First-principles data

monoclinic (P21/c) ZrO2 with La on 12.5% of the cation sites and compensating vacancies on 3.12% of the O sites, stress-free, one quasi-random Zr28La4O62 cell by r2SCAN+rVV10 (remark: not checked against measurements) → mean high-frequency relative permittivity 4.78
the gas-phase dissociation TeH(SMe) → TeH + SMe by PBE0-D3(BJ)//ωB97X-D3(BJ) (remark: not checked against measurements) → BDE(0 K) 2.08 eV
non-crystalline In-Zn oxide of metal composition In:Zn = 2:1, In atom (bonded to 4 O and 1 H; to 5 O without the defect; 1.86 Å from the defect) at an O vacancy holding two H (charge +2; as one H on metal and a hydroxyl; the missing O was bonded to 2 In and 2 Zn; nearest metals In at 2.0 Å, Zn at 2.1 Å, In at 2.7 Å, Zn at 3.3 Å and Zn at 3.4 Å) by DFT-r2SCAN (remark: such values missed their lab check, which had only other elements; a learned potential made the glass) → ¹¹⁵In nuclear quadrupole coupling constant (C_Q) 254 MHz, quadrupolar asymmetry parameter η_Q 0.48
ScCu₂ (No. 139) by r2SCAN + SOC (remark: not checked against measurements) → a-axis ρ₀λ figure of merit in the constant-mean-free-path approximation 13.1 ×10⁻¹⁶ Ω m², ρλ along the c axis at constant λ 15.9 ×10⁻¹⁶ Ω m², orientation-averaged ρ₀λ figure of merit in the constant-mean-free-path approximation 14.0 ×10⁻¹⁶ Ω m²
layered hexagonal AlN doped with 41.7 cat% Y, held flat, stress-free, one quasi-random Al28Y20N48 cell by r2SCAN+rVV10 (remark: not checked against measurements) → lattice constant a 3.588 angstrom, cell length c 4.617 angstrom
AlCl3 adsorbed on fluorinated β-Ga2O3(010), with 2.9 terminal F and 8.7 bridging F per nm², coverage 0.73 per nm², intact by RPBE-D3//r2SCAN+rVV10 (remark: not checked against measurements; the surface is metastable, as it has a lower form) → E_ad referenced to 0.5 Al₂Cl₆ -1.25 eV
(0001) face of beta-Si₃N₄ with a mixed termination of 6.0 Cl and 6.0 NH per square nanometre, (dimethylamino)trimethylsilane adsorbed, 1.50 nm² cell, gas at 10 Pa by transition-state theory on rev-vdW-DF2//r2SCAN+rVV10 (remark: not checked against measurements) → lg θ_eq for molecular adsorption at 250 °C, with no reactions considered -9.3
MoSi₂ (moly disilicide) (No. 139), Cu in solid solution, rich limits set by the pure elements or spontaneous vacancies, ignoring other compounds by RPBE on r2SCAN geometries (remark: the same calculation in r2SCAN missed its lab check; may not be converged with the cell's size; this route is in doubt) → equilibrium activation energy for diffusion by the Mo vacancy mechanism, relative to its most stable site (Mo-rich limit) 11.64 eV, Mo-rich equilibrium activation enthalpy of diffusion via V_Si, with its most stable site as the zero of energy 2.36 eV, Si-rich equilibrium activation enthalpy of diffusion via V_Mo, with its most stable site as the zero of energy 8.19 eV, equilibrium activation energy for diffusion by the Si vacancy mechanism, relative to its most stable site (Si-rich limit) 3.05 eV
appearance of H⁺ from gaseous MoO₂H₂ under electron impact (co-products: MoO₂H + 2 e⁻) by r2SCAN-D4//ωB97X-D3(BJ) (remark: not checked against measurements) → thermochemical onset at 0 K 16.59 eV
gas-phase dissociative ionization e⁻ + SiPhCl3 → SiCl3⁺ + Ph + 2 e⁻ by ωB97M-V//ωB97X-D3(BJ) (remark: not checked against measurements) → thermochemical onset at 0 K 12.20 eV
Ba₃Ga₂Al₃ (No. 194) by DFT-r2SCAN → a 5.921 angstrom, cell length c 14.843 angstrom
alpha-quartz silicon(IV) oxide, Arᵢ by DFT-r2SCAN → distance between Ar and its nearest neighbor O in the 0 charge state 2.57 angstrom